First-principles data

| compound | system | theory | remark | result |
|---|---|---|---|---|
| reaction Ru(C2H5)Cp(CO)2* + O* → Ru(C2H5)Cp(CO)* + CO2* on Ru(10-15) precovered with 5.9 O per nm² | supercell area of 1.69 nm² | harmonic transition-state theory on optB88-vdW//rev-vdW-DF2 | the same calculation in rev-vdW-DF2 missed its lab check on clean surfaces' barriers; the layer rearranges into a higher form than its reference, and a lower one may exist; the barrier may be far too high, as the path may not begin at the reactant's lowest pose; the search may have missed a lower arrangement of the layer; the barrier may be too low, as DFT didn't follow the whole path; DFT didn't follow the whole path; may be too fast, as any rise to the separated fragments isn't counted | log10 k_fwd (s⁻¹ per site, unit coverages) at 200 °C -1.1; log10 k_fwd (s⁻¹ per site, unit coverages) at 300 °C 1.3; log10 k_fwd (s⁻¹ per site, unit coverages) at 400 °C 3.1 |
| reaction Mo(CH2CHCH2)Cp(CO)2* → MoCp(CO)2* + CH2CHCH2* on Mo(321) precovered with 10.8 H per nm² | supercell area of 1.67 nm² | harmonic transition-state theory on rev-vdW-DF2 | this method missed its lab check on clean surfaces' barriers; an adsorbate's ring lies on the surface, and has nearly left its metal; may be too fast, as any rise to the separated fragments isn't counted | log10 k_fwd (s⁻¹) at 200 °C 5.6; log10 k_fwd (s⁻¹) at 300 °C 7.1; log10 k_fwd (s⁻¹) at 400 °C 8.1 |
| splitting of CC(O)CCO* into co-products CC(C)O* and CO* on the (100) face of iridium | - | harmonic transition-state theory on r²SCAN+rVV10//rev-vdW-DF2 | the same calculation in rev-vdW-DF2 missed its lab check on barriers | log10 k_fwd (s⁻¹) at 200 °C 9.4; log10 k_fwd (s⁻¹) at 300 °C 10.1; log10 k_fwd (s⁻¹) at 400 °C 10.5; base-10 logarithm of the per-site reverse rate constant in s⁻¹ at 300 °C and unit coverages 2.0 |
| SiH3N(CH3)2* → N(CH3)2* + SiH3* on iPr-amd-precovered (1.3 nm⁻²) Co/Si-terminated CoSi(100) | 1.56 nm² cell, iPr-amd: N,N'-diisopropylacetamidinate | harmonic transition-state theory on RPBE//rev-vdW-DF2 | it may split as it lands; the program warned about an electronic state; only an estimate, as no saddle converged; may be too fast, as any rise to the separated fragments isn't counted; the reactant is unbound in this method, so this means little | log10 k_fwd (s⁻¹) at 200 °C 2.4; log10 k_fwd (s⁻¹) at 300 °C 4.3; log10 k_fwd (s⁻¹) at 400 °C 5.6 |
| Rh(CH2CHCH2)3* → Rh(CH2CHCH2)2* + CH2CHCH2* on Rh(111) precovered with 10.2 O atoms/nm² | supercell area of 1.57 nm² | harmonic transition-state theory on r²SCAN+rVV10//rev-vdW-DF2 | the same calculation in rev-vdW-DF2 missed its lab check on clean surfaces' barriers; an adsorbed state may be short-lived; the path may rise further; only an estimate, as no saddle converged; the slab's lower magnetic state isn't used; may be too fast, as any rise to the separated fragments isn't counted | log10 k_fwd (s⁻¹) at 200 °C 10.6; log10 k_fwd (s⁻¹) at 300 °C 10.9 |
| reaction Al(CH3)2(Cp)* → Al(CH3)2* + (Cp)* on Al-terminated D023-ZrAl3(110) | - | harmonic transition-state theory on rev-vdW-DF2 | this method missed its lab check on barriers; the barrier may be far too high, as the path may not begin at the reactant's lowest pose | log10 k_fwd (s⁻¹) at 200 °C 8.5; log10 k_fwd (s⁻¹) at 300 °C 9.3; log10 k_fwd (s⁻¹) at 400 °C 9.8; base-10 logarithm of the per-site reverse rate constant in s⁻¹ at 300 °C and unit coverages 6.3; log10 γ at 300 °C, γ = reaction probability per gas-surface collision 0.0 |
| *SiH3SiH2SiH2 decomposition to *SiH2SiH2 + *SiH3 over the Ni/Si-terminated (010) facet of NiSi (lattice constants b < a < c) | - | harmonic transition-state theory on RPBE//rev-vdW-DF2 | an adsorbate has partly split | log10 k_fwd (s⁻¹) at 200 °C 7.9; log10 k_fwd (s⁻¹) at 300 °C 8.7; log10 k_fwd (s⁻¹) at 400 °C 9.4 |
| reaction Hf(CH3NCH2)* → Hf* + CH3NCH2* on Si-terminated HfSi(210) (axes b < c < a) | - | harmonic transition-state theory on optB88-vdW//rev-vdW-DF2 | the same calculation in rev-vdW-DF2 missed its lab check on barriers; the saddle has no imaginary mode on a rigid slab | log10 k_fwd (s⁻¹) at 200 °C -1.9; log10 k_fwd (s⁻¹) at 300 °C 0.5; log10 k_fwd (s⁻¹) at 400 °C 2.2; base-10 logarithm of the per-site reverse rate constant in s⁻¹ at 300 °C and unit coverages 11.1 |
| H atom transfer from adsorbed CH3CH(CH3)CH3 to the Al-terminated Ni2Al3(10-11) surface, leaving CH3CH(CH2)CH3* | - | harmonic transition-state theory on r²SCAN+rVV10//rev-vdW-DF2 | the same calculation in rev-vdW-DF2 missed its lab check on barriers | log10 k_fwd (s⁻¹) at 200 °C 0.3; log10 k_fwd (s⁻¹) at 300 °C 2.3; log10 k_fwd (s⁻¹) at 400 °C 3.8; base-10 logarithm of the per-site reverse rate constant in s⁻¹ at 300 °C and unit coverages -1.8; log10 γ at 300 °C, γ = reaction probability per gas-surface collision -9.6 |
| elementary step Si2Cl6* → SiCl2SiCl3* + Cl* on the Si termination of NbSi2(10-12) at 5.2 nm⁻² I precoverage | supercell area of 1.53 nm² | harmonic transition-state theory on optB88-vdW//rev-vdW-DF2 | the same calculation in rev-vdW-DF2 missed its lab check on clean surfaces' barriers; DFT didn't follow the whole path; may be too fast, as any rise to the separated fragments isn't counted | log10 k_fwd (s⁻¹) at 200 °C -0.9; log10 k_fwd (s⁻¹) at 300 °C 1.3; log10 k_fwd (s⁻¹) at 400 °C 2.8; log10(s_r) at 300 °C, with s_r the reactive sticking coefficient without blocking by the layer -9.2 |
| HCl* → Cl* + H* on RhAl(110) (Al/Rh-terminated) with 6.9 Cl/nm² preadsorbed | supercell area of 1.01 nm² | harmonic transition-state theory on optB88-vdW//rev-vdW-DF2 | the same calculation in rev-vdW-DF2 missed its lab check on clean surfaces' barriers; an adsorbed state may be short-lived | log10 k_fwd (s⁻¹) at 200 °C 10.1; log10 k_fwd (s⁻¹) at 300 °C 10.7; log10 k_fwd (s⁻¹) at 400 °C 11.1 |
| the reaction Ru(Me-amd)(CO)2* → Ru(Me-amd)(CO)* + CO* on Al/Ru-terminated RuAl(110) | Me-amd: N,N'-dimethylacetamidinate | harmonic transition-state theory on optB88-vdW//rev-vdW-DF2 | the same calculation in rev-vdW-DF2 missed its lab check on barriers; an earlier saddle may be higher | log10 k_fwd (s⁻¹) at 200 °C 8.3; log10 k_fwd (s⁻¹) at 300 °C 8.9; log10 k_fwd (s⁻¹) at 400 °C 9.4; base-10 logarithm of the per-site reverse rate constant in s⁻¹ at 300 °C and unit coverages 8.0 |
| the reaction AlHCl* → AlH* + Cl* on Al-terminated NiAl(100) | - | harmonic transition-state theory on rev-vdW-DF2 | this method missed its lab check on barriers; an earlier saddle may be higher | log10 k_fwd (s⁻¹) at 200 °C 9.5; log10 k_fwd (s⁻¹) at 300 °C 9.9; log10 k_fwd (s⁻¹) at 400 °C 10.2; base-10 logarithm of the per-site reverse rate constant in s⁻¹ at 300 °C and unit coverages 7.1 |
| reaction SiH3N(CH3)2* → SiH2N(CH3)2* + H* on Si-terminated C54-TiSi2(111) precovered with 3.9 (Cp) per nm² | supercell area of 1.82 nm² | harmonic transition-state theory on rev-vdW-DF2 | this method missed its lab check on clean surfaces' barriers; it may split as it lands; the layer has a lower arrangement that the search missed; getting through the layer probably has a higher barrier; may be too fast, as any rise to the separated fragments isn't counted | log10 k_fwd (s⁻¹) at 200 °C 4.0; log10 k_fwd (s⁻¹) at 300 °C 5.0; log10 k_fwd (s⁻¹) at 400 °C 5.8 |
| the reaction Ti(CH3)Cl3* → Ti(CH2)Cl3* + H* on Si/Ti-terminated Ti5Si3(0001) | - | harmonic transition-state theory on RPBE//rev-vdW-DF2 | the program warned about an electronic state; it probably has a faster way to split | log10 k_fwd (s⁻¹) at 200 °C 4.9; log10 k_fwd (s⁻¹) at 300 °C 6.2; log10 k_fwd (s⁻¹) at 400 °C 7.1; base-10 logarithm of the per-site reverse rate constant in s⁻¹ at 300 °C and unit coverages -1.1; log10 γ at 300 °C, γ = reaction probability per gas-surface collision -0.8 |
| reaction Pt(CH3)2(CO)2* → Pt(CH3)(CO)2* + CH3* on Si-terminated PtSi(011) (axes b < a < c) precovered with 5.7 Cl per nm² | supercell area of 1.58 nm² | harmonic transition-state theory on RPBE//rev-vdW-DF2 | the surface itself rearranges; may be too fast, as any rise to the separated fragments isn't counted; the reactant is unbound in this method, so this means little | log10 k_fwd (s⁻¹) at 200 °C -23.6; log10 k_fwd (s⁻¹) at 300 °C -17.5; log10 k_fwd (s⁻¹) at 400 °C -13.2 |